According to PBEsol, Al2InN4Sc [Cmmm] has a computed band gap of 1.9 eV.